{"compound": "H–Si(100)(2×1) with one Si–H bond per dimer atom", "system": "Mo atom (bonded to O and 4 Cl) of intact adsorbed MoOCl4, coverage 0.85 per nm²", "method": "r2SCAN+rVV10", "remark": "partly dissociated, with a bond stretched by over 18%; at best metastable, as a reacted form is lower; a bond of the surface opens", "Mo-O bond distance [Å]": 1.90, "min. Mo-Cl bond distance [Å]": 2.25, "length of the longest molybdenum–chlorine bond [Å]": 2.74, "vertical position with respect to the top non-H surface atom prior to adsorption [Å]": 3.4}
{"compound": "Mo(110) with half a monolayer of O adsorbed at three-fold hollows in a (2×1) pattern", "system": "Mo atom (bonded to O and 4 Cl, and to O of the surface) of intact adsorbed MoOCl4, coverage 0.89 per nm²", "method": "r2SCAN+rVV10", "remark": "partly dissociated, with a bond stretched by over 18%; at best metastable, as a reacted form is lower", "Mo-O bond distance [Å]": 2.06, "min. Mo-Cl bond distance [Å]": 2.26, "length of the longest molybdenum–chlorine bond [Å]": 2.76, "bond length between adsorbate Mo and surface O [Å]": 2.31, "vertical position with respect to the top non-H surface atom prior to adsorption [Å]": 1.9}